## MoN [P6$_3$/mmc], neutral O interstitial ($\mathrm{O_{i}}$), biaxial ε$_∥$ = -0.8% on (0001), 32 atoms/cell
r2SCAN results
electronic density of states near the Fermi level (within about 0.4 eV): 0.385 states/eV per atom